DFT results

* Mg3PN in Pm-3m, (110) surface: DFT-r2SCAN (remark: may be polar) surface energy 2.38 J m-2
* MoTc₂Ge(101) surface in P4₂/mmc: DFT-r2SCAN surface energy 1.96 J m-2